Simulation summary

YTeO₆N (Cmce), hole transport / HSE06 with spin–orbit coupling / S at carrier concentration 1e+18 cm⁻³ and T = 600 K: 712 uV/K / S at carrier concentration 1e+19 cm⁻³ and T = 600 K: 513 uV/K / S at carrier concentration 1e+20 cm⁻³ and T = 600 K: 316 uV/K / S at carrier concentration 1e+21 cm⁻³ and T = 600 K: 131 uV/K
silver hexafluorotantalate (P3̄1c), hole transport / HSE06 with spin–orbit coupling (remark: The holes are so heavy that they may hop rather than move in bands, which the calculation assumes) / S at carrier concentration 1e+18 cm⁻³ and T = 600 K: 852 uV/K / S at carrier concentration 1e+19 cm⁻³ and T = 600 K: 654 uV/K / S at carrier concentration 1e+20 cm⁻³ and T = 600 K: 455 uV/K / S at carrier concentration 1e+21 cm⁻³ and T = 600 K: 256 uV/K
LAMOX (P1), hole transport / HSE06 with spin–orbit coupling / S at carrier concentration 1e+18 cm⁻³ and T = 600 K: 728 uV/K / S at carrier concentration 1e+19 cm⁻³ and T = 600 K: 530 uV/K / S at carrier concentration 1e+20 cm⁻³ and T = 600 K: 330 uV/K / S at carrier concentration 1e+21 cm⁻³ and T = 600 K: 127 uV/K
Ba2CaTeO6 (Fm-3m), electrons / HSE06 with spin–orbit coupling / S at carrier concentration 1e+18 cm⁻³ and T = 600 K: -481 uV/K / S at carrier concentration 1e+19 cm⁻³ and T = 600 K: -286 uV/K / S at carrier concentration 1e+20 cm⁻³ and T = 600 K: -116 uV/K
AlTlSiO₄ (Pnma), CB electrons / r²SCAN with spin–orbit coupling / S at carrier concentration 1e+18 cm⁻³ and T = 600 K: -511 uV/K / S at carrier concentration 1e+19 cm⁻³ and T = 600 K: -315 uV/K / S at carrier concentration 1e+20 cm⁻³ and T = 600 K: -138 uV/K
TiGeO₃ (I4/m), CB electrons / HSE06 with spin–orbit coupling / S at carrier concentration 1e+18 cm⁻³ and T = 600 K: -601 uV/K / S at carrier concentration 1e+19 cm⁻³ and T = 600 K: -403 uV/K / S at carrier concentration 1e+20 cm⁻³ and T = 600 K: -213 uV/K / S at carrier concentration 1e+21 cm⁻³ and T = 600 K: -51 uV/K
Rb2Li14Pb3O14 (Immm), electrons / r²SCAN with spin–orbit coupling / S at carrier concentration 1e+18 cm⁻³ and T = 600 K: -518 uV/K / S at carrier concentration 1e+19 cm⁻³ and T = 600 K: -322 uV/K / S at carrier concentration 1e+20 cm⁻³ and T = 600 K: -145 uV/K / S at carrier concentration 1e+21 cm⁻³ and T = 600 K: -39 uV/K
ordered SiSe₁.₅S₀.₅ (Cm), CB electrons / r²SCAN with spin–orbit coupling / S at carrier concentration 1e+18 cm⁻³ and T = 600 K: -576 uV/K / S at carrier concentration 1e+19 cm⁻³ and T = 600 K: -378 uV/K / S at carrier concentration 1e+20 cm⁻³ and T = 600 K: -190 uV/K / S at carrier concentration 1e+21 cm⁻³ and T = 600 K: -65 uV/K
indium sesquioxide (Pbcn), CB electrons / HSE06 with spin–orbit coupling / S at carrier concentration 1e+18 cm⁻³ and T = 600 K: -375 uV/K / S at carrier concentration 1e+19 cm⁻³ and T = 600 K: -188 uV/K / S at carrier concentration 1e+20 cm⁻³ and T = 600 K: -58 uV/K
Ga₂GeO₅ (Pnnm), CB electrons / r²SCAN with spin–orbit coupling / S at carrier concentration 1e+18 cm⁻³ and T = 600 K: -436 uV/K / S at carrier concentration 1e+19 cm⁻³ and T = 600 K: -243 uV/K / S at carrier concentration 1e+20 cm⁻³ and T = 600 K: -87 uV/K
RhScF₆ (R3̄), CB electrons / r²SCAN with spin–orbit coupling / S at carrier concentration 1e+18 cm⁻³ and T = 600 K: -807 uV/K / S at carrier concentration 1e+19 cm⁻³ and T = 600 K: -609 uV/K / S at carrier concentration 1e+20 cm⁻³ and T = 600 K: -410 uV/K / S at carrier concentration 1e+21 cm⁻³ and T = 600 K: -212 uV/K
Ba₃P₄ (Fdd2), CB electrons / r²SCAN with spin–orbit coupling (remark: The undoped crystal's own electrons and holes change the coefficient by 10 μV/K or more up to 10¹⁸ per cm³ at 600 K and up to 10¹⁹ at 900 K, and the second set's often at heavier doping and lower temperature too. Those values hang on the gap, and on giving electrons and holes the same relaxation time. r2SCAN usually makes a gap too narrow. HSE06 gives these bands a gap of 1.09 eV) / S at carrier concentration 1e+18 cm⁻³ and T = 600 K: -588 uV/K / S at carrier concentration 1e+19 cm⁻³ and T = 600 K: -406 uV/K / S at carrier concentration 1e+20 cm⁻³ and T = 600 K: -224 uV/K / S at carrier concentration 1e+21 cm⁻³ and T = 600 K: -81 uV/K
Sr2LuNbO6 (P21/c), holes / r²SCAN with spin–orbit coupling / S at carrier concentration 1e+18 cm⁻³ and T = 600 K: 819 uV/K / S at carrier concentration 1e+19 cm⁻³ and T = 600 K: 621 uV/K / S at carrier concentration 1e+20 cm⁻³ and T = 600 K: 423 uV/K / S at carrier concentration 1e+21 cm⁻³ and T = 600 K: 230 uV/K
Ta₃LiO₈ (C2/c), CB electrons / r²SCAN with spin–orbit coupling / S at carrier concentration 1e+18 cm⁻³ and T = 600 K: -685 uV/K / S at carrier concentration 1e+19 cm⁻³ and T = 600 K: -487 uV/K / S at carrier concentration 1e+20 cm⁻³ and T = 600 K: -291 uV/K / S at carrier concentration 1e+21 cm⁻³ and T = 600 K: -109 uV/K
rubidium trisulfide (Cmc2₁), CB electrons / r²SCAN with spin–orbit coupling / S at carrier concentration 1e+18 cm⁻³ and T = 600 K: -578 uV/K / S at carrier concentration 1e+19 cm⁻³ and T = 600 K: -381 uV/K / S at carrier concentration 1e+20 cm⁻³ and T = 600 K: -194 uV/K / S at carrier concentration 1e+21 cm⁻³ and T = 600 K: -56 uV/K
Al₂ScCON (R3̄m), CB electrons / r²SCAN with spin–orbit coupling (remark: The undoped crystal's own electrons and holes change the coefficient by 10 μV/K or more up to 10¹⁹ per cm³ at 600 K and up to 10²⁰ at 900 K, and the second set's often at heavier doping and lower temperature too. Those values, of which some even have their sign reversed, hang on the gap, and on giving electrons and holes the same relaxation time. r2SCAN usually makes a gap too narrow. HSE06 gives these bands a gap of 1.08 eV) / S at carrier concentration 1e+18 cm⁻³ and T = 600 K: 170 uV/K / S at carrier concentration 1e+19 cm⁻³ and T = 600 K: -260 uV/K / S at carrier concentration 1e+20 cm⁻³ and T = 600 K: -336 uV/K / S at carrier concentration 1e+21 cm⁻³ and T = 600 K: -165 uV/K
RbBa4Sb3O (I4/mcm), electrons / r²SCAN with spin–orbit coupling (remark: The undoped crystal's own electrons and holes change the coefficient by 10 μV/K or more up to 10¹⁸ per cm³ at 900 K, and the second set's often at heavier doping and lower temperature too. Those values hang on the gap, and on giving electrons and holes the same relaxation time. r2SCAN usually makes a gap too narrow. HSE06 gives these bands a gap of 1.51 eV) / S at carrier concentration 1e+18 cm⁻³ and T = 600 K: -742 uV/K / S at carrier concentration 1e+19 cm⁻³ and T = 600 K: -544 uV/K / S at carrier concentration 1e+20 cm⁻³ and T = 600 K: -345 uV/K / S at carrier concentration 1e+21 cm⁻³ and T = 600 K: -137 uV/K
CuZrSiP (P4/nmm), CB electrons / HSE06 with spin–orbit coupling / S at carrier concentration 1e+18 cm⁻³ and T = 600 K: -11 uV/K / S at carrier concentration 1e+19 cm⁻³ and T = 600 K: -11 uV/K / S at carrier concentration 1e+20 cm⁻³ and T = 600 K: -11 uV/K / S at carrier concentration 1e+21 cm⁻³ and T = 600 K: -9 uV/K
RuP₃ (P1̄), CB electrons / r²SCAN with spin–orbit coupling (remark: The undoped crystal's own electrons and holes change the coefficient by 10 μV/K or more up to 10¹⁸ per cm³ at 900 K, and the second set's often at heavier doping and lower temperature too. Those values hang on the gap, and on giving electrons and holes the same relaxation time. r2SCAN usually makes a gap too narrow. HSE06 gives these bands a gap of 1.91 eV) / S at carrier concentration 1e+18 cm⁻³ and T = 600 K: -644 uV/K / S at carrier concentration 1e+19 cm⁻³ and T = 600 K: -447 uV/K / S at carrier concentration 1e+20 cm⁻³ and T = 600 K: -255 uV/K / S at carrier concentration 1e+21 cm⁻³ and T = 600 K: -97 uV/K
chalcopyrite ZnSnN2 (I-42d), electrons / r²SCAN with spin–orbit coupling (remark: The undoped crystal's own electrons and holes change the coefficient by 10 μV/K or more up to 10¹⁸ per cm³ at 600 K and up to 10¹⁸ at 900 K, and the second set's often at heavier doping and lower temperature too. Those values hang on the gap, and on giving electrons and holes the same relaxation time. r2SCAN usually makes a gap too narrow. HSE06 gives these bands a gap of 1.18 eV) / S at carrier concentration 1e+18 cm⁻³ and T = 600 K: -220 uV/K / S at carrier concentration 1e+19 cm⁻³ and T = 600 K: -100 uV/K
Cd4Te2SeS (I-42m), electrons / HSE06 with spin–orbit coupling / S at carrier concentration 1e+18 cm⁻³ and T = 600 K: -315 uV/K / S at carrier concentration 1e+19 cm⁻³ and T = 600 K: -140 uV/K / S at carrier concentration 1e+20 cm⁻³ and T = 600 K: -45 uV/K
SrB2O4 (P21/c), electrons / HSE06 with spin–orbit coupling / S at carrier concentration 1e+18 cm⁻³ and T = 600 K: -606 uV/K / S at carrier concentration 1e+19 cm⁻³ and T = 600 K: -411 uV/K / S at carrier concentration 1e+20 cm⁻³ and T = 600 K: -235 uV/K / S at carrier concentration 1e+21 cm⁻³ and T = 600 K: -105 uV/K
Bi₂Ge₃Te₆ (R3m), CB electrons / r²SCAN with spin–orbit coupling (remark: The undoped crystal's own electrons and holes change the coefficient by 10 μV/K or more up to 10²⁰ per cm³ at 300 K, up to 10²⁰ at 600 K and up to 10²¹ at 900 K, and the second set's often at heavier doping and lower temperature too. Those values hang on the overlap, and on giving electrons and holes the same relaxation time. r2SCAN can close a real gap. HSE06 gives these bands no gap) / S at carrier concentration 1e+18 cm⁻³ and T = 600 K: -19 uV/K / S at carrier concentration 1e+19 cm⁻³ and T = 600 K: -22 uV/K / S at carrier concentration 1e+20 cm⁻³ and T = 600 K: -51 uV/K / S at carrier concentration 1e+21 cm⁻³ and T = 600 K: -61 uV/K
ordered Mg₀.₅Hg₀.₅Se (P3m1), hole transport / HSE06 with spin–orbit coupling / S at carrier concentration 1e+18 cm⁻³ and T = 600 K: 575 uV/K / S at carrier concentration 1e+19 cm⁻³ and T = 600 K: 380 uV/K / S at carrier concentration 1e+20 cm⁻³ and T = 600 K: 207 uV/K / S at carrier concentration 1e+21 cm⁻³ and T = 600 K: 81 uV/K